First-principles data

Co8CuIrAl10 in P2/m
functional: MS1
N(E) within ~0.4 eV of E_F: 0.379 states/eV per atom